{"formula": "wurtzite AlN with charge-compensating vacancies on 2.08% of cation sites and 2.08% of N sites", "case": "stress-free, Al47N47 cell, lowest unconstrained path found for polarization reversal in 48 formula units", "xc": "PBEsol", "remark": "not checked against measurements", "switching barrier [meV per formula unit]": 74.0}
{"formula": "amorphous SiO₂ surface with an OH density of 4.1 nm⁻²", "case": "reaction OH* + AcOH → OAc* + H2O (AcOH = acetic acid), 1.45 nm² cell", "xc": "rev-vdW-DF2//r²SCAN+rVV10", "remark": "r2SCAN+rVV10 missed its lab check on barriers; one patch of a glass that a learned potential made; the slab has a lower form", "activation barrier (from the adsorbed state) [eV]": 1.09, "transition-state energy (relative to the separated reactants) [eV]": 0.04}
{"formula": "Al_i in amorphous W₆₄B₂₀N₁₆", "case": "relaxed from the largest voids, mean over sites", "xc": "r²SCAN", "remark": "a learned potential made the glass", "Bader charge of Al (at the easiest hop's saddle) [e]": 2.09, "Bader volume of Al (at the easiest hop's saddle) [Å³]": 5.2, "magnetic moment of Al (at the easiest hop's saddle) [μB]": 0.0, "distance from Al to its nearest atom (at the easiest hop's saddle) [Å]": 1.99}
{"formula": "low-density a-InGaZnO₄ model with ρ = 4.75 g·cm⁻³", "case": "In atom (with a share of the trapped electrons; neighbours O at 2.03, 2.11 and 2.18 Å; nearest metal In at 2.72 Å; 3.72 Å from the defect) at interstitial H (charge -1; as a hydroxyl; nearest metals Zn at 2.6 Å, Zn at 2.6 Å, In at 2.7 Å, Ga at 2.8 Å and Ga at 3.1 Å)", "xc": "r²SCAN ΔSCF", "remark": "not checked against measurements; a learned potential made the glass; metals trap two of the electrons, and in HSE06 such forms are almost never as stable as charge +1; without the cell's charged background, about 0.2 eV higher per unit of positive charge", "core-level In 3d binding-energy shift (relative to its element's mean in the defect-free film) [eV]": -0.22}
{"formula": "cubic aluminium (Al)", "sg": "Fm3̄m, cubic", "case": "molybdenum replacing aluminum at the intrinsic stacking fault on the (111) plane", "xc": "PBEsol on rescaled r²SCAN geometries (VASP)", "remark": "not checked against measurements; the reference site may not be converged", "segregation energy (on the site nearest the fault plane, negative if bound) [eV]": 0.026, "segregation energy (on the lowest site near the fault, negative if bound) [eV]": -0.070}
{"formula": "monolayer α-In₂Se₃ (tetrahedral side up) atop monolayer α-In₂Se₃ (tetrahedral side down) in the AbBcA BaCcB arrangement", "case": "sites lettered from the bottom, anions in capitals", "xc": "rev-vdW-DF2", "remark": "not checked against measurements; a layer's own planes slip at some shifts, so it may keep its form only by symmetry; sensitive to the choice of valence shells", "interlayer spacing between the facing atomic planes [Å]": 2.927}
{"formula": "tetragonal P42/nmc ZrO₂ with Ce substituting 12.5% of the cations", "case": "clamped to the polar phase's (111) plane at 0% biaxial strain, in its own lowest orientation, one quasi-random Zr28Ce4O64 cell", "xc": "r²SCAN", "remark": "not checked against measurements", "theoretical band gap (counting any defect levels) [eV]": 2.55}
{"formula": "the reaction Mo(CH3NCH2)(N(CH3)2)* → Mo(N(CH3)2)* + CH3NCH2* on Mo(111)", "xc": "harmonic transition-state theory on RPBE//rev-vdW-DF2", "log10 of the forward rate constant in s⁻¹ (200 °C)": 8.2, "log10 of the forward rate constant in s⁻¹ (300 °C)": 9.1, "log10 of the forward rate constant in s⁻¹ (400 °C)": 9.8, "log10 of the backward rate constant in s⁻¹ (300 °C, per site at unit coverages)": 8.5}
{"formula": "OH-terminated amorphous Al₂O₃ (7.2 OH nm⁻²)", "case": "N atom (bonded to 2 C and Al, and to Al of the surface) of intact adsorbed Al(NMe2)3, coverage 0.90 per nm²", "xc": "HSE06 ΔSCF on r²SCAN+rVV10 geometries", "remark": "its lab check passed, but had no case like this; one small patch, and a learned potential made the glass; the surface is metastable, as it has a lower form; at best metastable, as a reacted form is lower; a bond of the surface opens", "core-level N 1s binding energy (from the vacuum level of the adsorbate-free surface, calibrated to one measured line) [eV]": 403.93}
{"formula": "unsupported (101) nanosheet comprising 4 cationic layers of orthorhombic Pca21-Hf₀.₅Zr₀.₅O₂", "case": "polar axis c, Hf and Zr in alternate planes, with 3 H2O taken up on each face and 1 × (H⁺ taken off on the positive face and H⁺ added on the negative face) per 37 Å² cell", "xc": "r²SCAN+rVV10", "remark": "not checked against measurements; sensitive to the arrangement of H", "vacuum level at the polarization's positive face minus that at its negative face [eV]": 1.12, "change in ionisation energy from the bare film (from the bulk band edge, mean of both faces) [eV]": -0.15}
{"formula": "β-Si₃N₄(0001) (NH₂: 6.0 nm⁻², NH: 6.0 nm⁻²)", "case": "band of the symmetric N-H stretch of weakly hydrogen-bonded NH2 bonded to Hf and Si (one mode per cell) at the reacting site after the step N-HfCl3* + NH3 → N-HfCl2(NH2)* + HCl (earlier: HfCl4 binds at N-H and loses Cl as HCl), 1.5 nm² cell", "xc": "r²SCAN+rVV10", "remark": "not checked against measurements; the product may have lower forms", "infrared intensity (per cell, field normal to the surface) [km/mol]": 0.9}
{"formula": "gaseous Nb(OiPr)5", "xc": "PBE0-D3(BJ)", "shortest Nb-O distance (centre to ligand) [Å]": 1.891, "longest Nb-O distance (centre to ligand) [Å]": 1.918, "intrinsic atomic orbital charge on the central Nb [e]": 1.79, "Bader charge on the central Nb [e]": 2.86}
{"formula": "cubic aluminium antimonide (AlSb)", "sg": "F4̄3m, cubic", "case": "undissociated screw dislocation, Burgers vector 1/2⟨110⟩, line along ⟨110⟩, lowest core structure found, dipole array with cores 21 Å apart", "xc": "r²SCAN", "remark": "the same calculation in HSE06 missed its lab check", "highest filled level above the bulk valence band (with a bulk gap of 1.52 eV) [eV]": 0.17, "lowest empty level above the bulk valence band (with a bulk gap of 1.52 eV) [eV]": 1.19}
{"formula": "amorphous In-Ga-Zn-O (In:Ga:Zn = 3:1:2)", "case": "Zn atom (neighbours O at 1.93, 1.98 and 2.01 Å; H at 1.68 Å; nearest metal In at 2.98 Å; 1.68 Å from the defect) at interstitial H (charge -1; as H on metal; nearest metals Zn at 1.7 Å, In at 1.9 Å, Ga at 2.4 Å, Zn at 3.2 Å and In at 3.3 Å)", "xc": "HSE06 ΔSCF on r²SCAN geometries", "remark": "not checked against measurements; a learned potential made the glass; usually not the lowest form at this charge; without the cell's charged background, about 0.2 eV higher per unit of positive charge", "core-level Zn 2p binding-energy shift (relative to its element's mean in the defect-free film) [eV]": -0.07}
{"formula": "a-Ga-Zn-O (cation ratio Ga:Zn = 1:1)", "case": "nearest metal to an H on metal at an O vacancy holding one H (charge +1)", "xc": "r²SCAN ΔSCF", "remark": "not checked against measurements; a learned potential made the glass; some sites include a lasting rearrangement of the glass", "scatter (1σ) of the core-level Zn 2p binding-energy shift (over 4 sites where that is Zn) [eV]": 0.13}
{"formula": "Cl/Si₀.₅Ge₀.₅(100)-(2×1) with two Cl per dimer, one on each atom", "case": "surface Si atom (bonded to Cl and 3 Ge; 2.0 Å below the surface's top heavy atom)", "xc": "HSE06 ΔSCF on r²SCAN+rVV10 geometries", "remark": "one random arrangement of the alloy", "core-level Si 2p3/2 binding energy (from the vacuum level, calibrated to one measured line) [eV]": 106.24, "core-level Si 2p3/2 binding-energy shift (relative to the substrate's own line) [eV]": 0.80}
{"formula": "Y3Ni6Ga2", "sg": "Im-3m", "case": "r2SCAN structure", "xc": "LAK + Boltzmann transport with a constant relaxation time", "remark": "the same calculation in r2SCAN missed its lab check on Hall coefficients for a constant mean free path", "ordinary weak-field Hall coefficient at 295 K (negative if electron-like) [×10⁻¹⁰ m³/C]": -8.87}
{"formula": "Cu_i in amorphous W₅₀Si₂₀N₃₀", "case": "relaxed from the largest voids, mean over sites", "xc": "r²SCAN", "remark": "not checked against measurements; a learned potential made the glass; the glass settled further at some sites", "solution energy (against bulk Cu) [eV]": 0.69}
{"formula": "gas-phase reaction Cu(hfac)(N2) → Cu(hfac) + N2", "case": "hfac: hexafluoroacetylacetonato", "xc": "r²SCAN-D4//PBE0-D3(BJ)", "remark": "this method missed its lab check", "bond dissociation enthalpy at 298 K [kJ/mol]": 118.1}
{"formula": "TiSi2", "sg": "Fddd", "case": "P migration by the interstitial mechanism, at rest P takes a site of Si and pushes that atom out, with a the shortest axis and c the longest", "xc": "r²SCAN", "remark": "not checked against measurements; a lower, broken-up form of the interstitial isn't counted; an unconverged hop may be higher; the path seems to pass a lower site, so the real barrier is higher", "migration barrier for diffusion along [100] (without zero-point energy) [eV]": 0.24, "migration barrier for diffusion along [100] (with zero-point energy) [eV]": 0.22}
{"formula": "clean (110) surface of tungsten", "case": "Hf(NO3)4 adsorbed on a full inhibitor layer of (dimethylamino)trimethylsilane (bound by SiMe3(NMe2) → SiC5H14N* + ½ H2; 2.0 per nm²), 1.48 nm² cell", "xc": "optB88-vdW//r²SCAN+rVV10", "remark": "not checked against measurements; the adsorbed precursor is ionized, so this holds only at about one per cell", "molecular adsorption energy (negative if bound) [eV]": -1.38}
{"formula": "gas-phase dissociative ionization e⁻ + AlH3(py) → AlH3⁺ + pyridine + 2 e⁻", "case": "py: pyridine", "xc": "ωB97M-V//ωB97X-D3(BJ)", "remark": "not checked against measurements", "thermochemical threshold energy at 0 K [eV]": 11.61}
{"formula": "m-ZrO₂ (1̄11) slab in vacuum (P21/c, 5 cation layers)", "case": "with 3 H2O taken up on each face per 44 Å² cell", "xc": "r²SCAN+rVV10", "remark": "not checked against measurements", "change from the bulk in the spacing between cation layers 1 and 2 (counted from the surface, mean of both faces) [%]": -0.1, "change from the bulk in the spacing between cation layers 2 and 3 (counted from the surface, mean of both faces) [%]": 0.2}
{"formula": "bond scission of adsorbed COH that gives CO* and H* on rhodium (211)", "xc": "r²SCAN+rVV10//rev-vdW-DF2", "remark": "the same calculation in rev-vdW-DF2 missed its lab check; the slab's lower magnetic state isn't used", "activation barrier from the adsorbed reactant [eV]": 0.35}
{"formula": "the aqueous cleavage of the Si-N bond of Si(NH2)3-NHSiH3 (a cluster model of silicon nitride) by water (helped by H2SO4)", "case": "3 further explicit waters, etchant at 1 mol/L, its parts already together, associative path", "xc": "PBE0-D3(BJ)/SMD//B3LYP-D4", "remark": "this method missed its lab check; the vibrations don't confirm a saddle", "Gibbs energy of the sixth transition state relative to the separated reactants (H transfer, 25 °C) [kJ/mol]": -79.6}
{"formula": "diamond cubic Si", "sg": "Fd-3m", "case": "Te on Si's site next to a vacancy of Si, net spin 1 μB at charge -1 and 0 μB at charge -2", "xc": "r²SCAN + one-dimensional multiphonon theory with HSE06 coupling", "remark": "it has rearranged away from the named sites; one vibration describes it poorly; depends on where the coupling is taken; such values missed their lab check badly, and real capture can be far faster", "direct multiphonon capture cross-section at 300 K (electron capture at charge -1) [cm²]": 3.8e-20}
{"formula": "amorphous In-Ga-Zn-O (In:Ga:Zn = 2:3:1)", "case": "Ga atom (bonded to 5 O; 3.81 Å from the defect) at interstitial H (charge -1; as a hydroxyl; nearest metals Ga at 2.3 Å, Ga at 2.4 Å, Ga at 2.5 Å, In at 2.5 Å and In at 2.8 Å)", "xc": "r²SCAN", "remark": "not checked against measurements; a learned potential made the glass; it may ionize in a larger cell; metals trap two of the electrons, and in HSE06 such forms are almost never as stable as charge +1; without the cell's charged background, about 0.2 eV higher per unit of positive charge; with the core hole its sign may differ", "initial-state Ga 1s binding-energy shift (relative to its element's mean in the defect-free film) [eV]": -0.18, "initial-state Ga 1s binding-energy shift (relative to the same atom without the defect) [eV]": 0.14}
{"formula": "aqueous oxidation of the Si-H bond of Si-H on the dimer of a nine-atom cage cut from Si(100) and capped with H (a cluster model of silicon) by H2O2", "case": "3 further explicit waters, etchant at 1 mol/L, multistep oxidation", "xc": "LC-ωPBE-D3(BJ)/SMD//B3LYP-D4", "remark": "this method missed its lab check", "Gibbs energy barrier at 25 °C (largest rise from the reactants or any minimum reached first) [kJ/mol]": 160.2, "log10 of the Eyring rate per bond in s⁻¹ (25 °C, 1 mol/L of etchant)": -15.3}
{"formula": "CoCp(CO)2 adsorbed on Co/Si-terminated CoSi(100)", "xc": "detailed balance with unit sticking on rev-vdW-DF2", "remark": "this method missed its lab check on binding energies", "log10 of the desorption rate constant in s⁻¹ (200 °C)": -4.8, "log10 of the desorption rate constant in s⁻¹ (300 °C)": -0.8, "log10 of the desorption rate constant in s⁻¹ (400 °C)": 2.0}
{"formula": "the first intermediate in the aqueous cleavage of the Si-O bond of SiF3-OSiH3 (a cluster model of SiO2) by HF with H3PO4", "case": "3 further explicit waters, etchant at 1 mol/L, its parts already together, associative path; at this point: adduct", "xc": "B3LYP-D4/C-PCM", "Si-O distance (bond to the leaving group) [Å]": 1.664}
{"formula": "bare NiAl(110)", "case": "Cl atom (bonded to Ta, and to Al of the surface; one of 4 alike) of intact adsorbed TaCl5, coverage 1.08 per nm²", "xc": "r²SCAN ΔSCF on r²SCAN+rVV10 geometries", "remark": "its lab check passed, but had no case like this", "core-level Cl 2p3/2 binding energy (from the Fermi level, calibrated to one measured line) [eV]": 198.93}
{"formula": "clean (110) surface of RuAl", "case": "C atom (bonded to 2 C and O, and to Ru of the surface; one of 2 alike) of intact adsorbed acetylacetone (enol), coverage 1.00 per nm²", "xc": "PBEsol ΔSCF on r²SCAN+rVV10 geometries", "remark": "its lab check passed, but had no case like this", "core-level C 1s binding energy (from the Fermi level, calibrated to one measured line) [eV]": 286.00}